compound, system, theory, remark, C44 [GPa], C55 [GPa], C66 [GPa]
noncentrosymmetric orthorhombic Pca2₁ polymorph of HfO₂, "(111) film, equibiaxial strain +2%, single domain, long axis labelled 1, polarization axis labelled 3 with its sense taken from the fluorite parent", r2SCAN meta-GGA, not checked against measurements, 90, 69, 117
"polar orthorhombic (Pca21) HfO₂ with Al on 12.5% of the cation sites and compensating vacancies on 3.12% of the O sites, with the dopants filling adjacent cation planes in turn, normal to the polar phase's b axis", "unstressed Hf₂₈Al₄O₆₂ supercell, single-domain, long axis labelled 1, positive 3 along the polarization relative to the fluorite parent phase", GGA-PBEsol, not checked against measurements, 86, 70, 108
"yttrium-doped HfO₂ in the polar Pca2_1 phase, Y on 6.25% of cation sites with compensating V_O on 1.56% of O sites", "film orientation (111), biaxial strain -3%, alloy model: one Hf₃₀Y₂O₆₃ SQS, domain state: single, tensor axes: 1 = long axis, 3 = P direction from the fluorite reference", r2SCAN+rVV10, not checked against measurements, 93, 93, 134
polar o-HfO₂ co-doped with cation-site La (6.25%) and anion-site F (3.12%), "unstressed, one Hf₃₀La₂O₆₂F₂ special quasi-random structure, single-domain, long axis labelled 1, positive 3 along the polarization relative to the fluorite parent phase", r2SCAN meta-GGA, not checked against measurements, 89, 79, 119
"manganese-doped Hf₀.₅Zr₀.₅O₂ in the polar Pca2_1 phase, Mn on 6.25% of cation sites with compensating V_O on 3.12% of O sites", "unstressed, one Hf₁₅Zr₁₅Mn₂O₆₂ special quasi-random structure, single-domain, long axis labelled 1, positive 3 along the polarization relative to the fluorite parent phase", GGA-PBEsol, not checked against measurements, 73, 72, 105
polar orthorhombic (Pca21) HfO2 with Sm on 12.5% of the cation sites and compensating vacancies on 3.12% of the O sites, "stress-free, one quasi-random Hf28Sm4O62 cell, single domain, axis 1 the long one and 3 along the polarization as counted from fluorite", DFT-LDA, not checked against measurements, 77, 64, 104
"calcium-doped ZrO₂ in the polar Pca2_1 phase, Ca on 3.12% of cation sites with compensating V_O on 1.56% of O sites", "film orientation (001), biaxial strain -3%, alloy model: one Zr₃₁CaO₆₃ SQS, domain state: single, tensor axes: 1 = long axis, 3 = P direction from the fluorite reference", r2SCAN+rVV10, not checked against measurements, 88, 95, 138
"strontium-doped HfO₂ in the polar Pca2_1 phase, Sr on 6.25% of cation sites with compensating V_O on 3.12% of O sites", "film orientation (001), biaxial strain 0%, alloy model: one Hf₃₀Sr₂O₆₂ SQS, domain state: single, tensor axes: 1 = long axis, 3 = P direction from the fluorite reference", r2SCAN meta-GGA, not checked against measurements, 90, 76, 107